Crystal & Symmetry & Case & Theory & Work function Φ [eV] \\
\hline
Ir8Pt & I4/mmm & (101) surface, 6.9 Å film & HSE06 & 5.1 \\
Au2Cu8Ge & - & (100) film, about 13 Å thick (on the ordered crystal's own axes), with Ag for the outermost Au & LDA & 5.0 \\
LiBaBi intermetallic & P6$_3$/mmc, No. 194 & (11$\bar{2}$0) surface plane, d$_{slab}$ = 7.5 Å & PBEsol & 3.3 \\
BaRh$_2$In$_5$ intermetallic & Immm, No. 71 & (010) surface plane, d$_{slab}$ = 19.5 Å & LDA & 3.6 \\
V7W2Mo2 & C2/m & (001) surface, 5.7 Å film & optPBE-vdW & 4.1 \\
Rh2B & Pnma & (010) surface, 7.5 Å film & HSE06 & 4.8 \\
Y$_3$IrPd$_2$Al$_3$ intermetallic & P$\bar{6}$2m, No. 189 & (10$\bar{1}$0) surface plane, d$_{slab}$ = 12.1 Å & PBEsol & 3.1 \\
Mn$_4$GeS$_8$(001) surface & F$\bar{4}$3m, No. 216 & d$_{slab}$ = 13.9 Å & r²SCAN+rVV10 & 5.2 \\